Computed values

According to LAK, CuGa₂Pd₃ (#123) has a cell volume per atom of 14.9 Å³ per atom. At the DFT (PBEsol) level, ordered Ti₂Mo₀.₅W₀.₅C₂ (#6) (-0.75% biaxial strain in the (001) plane) shows a density of states N(E) averaged over approximately EF ± 0.2 eV of 0.348 states/eV per atom, a strain-induced change in total energy of 1.901 meV per atom and an average in-plane stress (σxx + σyy)/2 (tensile > 0) of -3.743 GPa. According to DFT (PBEsol), H₄PtSr₂ (#139) has a θD from the mean sound velocity of 283.1 K. At the DFT (r2SCAN) level, WNi3 (R-3m) shows a density ρ of 12.69 g/cm^3, an average nearest-neighbor distance ⟨dNN⟩ of 2.553 Å and an average distance d_avg from W to the 12 nearest atoms of 2.554 Å. At the DFT (PBEsol) level, Cu3Ni2 (C2/m) (on the lattice of Mo3Ni2) shows a computed energy band gap of 0.00 eV. At the MACE-MPA-0 (machine-learned potential) level, Li2Lu2STe3 (C2) shows a bulk modulus B of 21 GPa. At the DFT (r2SCAN) level, ordered In₀.₅Al₀.₅P (#115) (+0.5% biaxial strain in the (110) plane) shows a strain along the (110) plane normal of -0.517 %. According to r2SCAN+rVV10, Cr₂O₈W (#164) (remark: doubtful) has a formation energy from the elements of -1.94 eV atom⁻¹. According to PET-OMAD-S (machine-learned potential), AuCuPd₈ (#65) has a formation energy from the elements of -0.04 eV atom⁻¹. According to hybrid DFT (HSE06), InIr₂W (#123) has a C13 of 170.3 GPa, a C33 of 384.3 GPa, a C44 of 109.3 GPa, a Poisson's ratio νH in the Hill approximation of 0.292, an isotropic aggregate VP of 4.832 km s⁻¹ and a vt (polycrystal) of 2.619 km s⁻¹. At the r2SCAN+rVV10 level, AlSeSi (#166) shows a cell volume per atom of 23.4 Å³ per atom. At the r2SCAN-L level, GaMnPt₂ (#123) (remark: not the ground state) shows a magnetic moment of 1.05 Bohr magnetons per atom.